Q: What does SevenNet-l3i5 (machine-learned potential) give for Te substituting for Cl in K2MgCl2I2 in I4/mmm (1 in 10)?
A: The substitution energy is 2.90 eV.

Q: What does MACE-MPA-0 (machine-learned potential) give for the sodium bismuth zirconium sulfide Na3Bi3ZrS8 in R-3m?
A: The elastic constant C44 is 17.66 GPa, the highest zone-centre vibration of the computed cell is 278.0 cm⁻¹, the Poisson's ratio (Hill average) is 0.248, the longitudinal speed of sound in a polycrystal is 3.793 km/s, the transverse speed of sound in a polycrystal is 2.196 km/s and the elastic Debye temperature is 246.8 K.

Task: estimate the r2SCAN+SOC result for the (10-10) facet of HfTa2Nb2 intermetallic in R-3m (film thickness 10.9 Å).
Answer: work function 3.70 eV

Task: estimate the LDA result for the (0 0 1) facet of gamma-MnO2 in C2/m (film thickness 10.5 Å) (remark: not the ground state).
Answer: largest spin moment on one atom 2.961 μB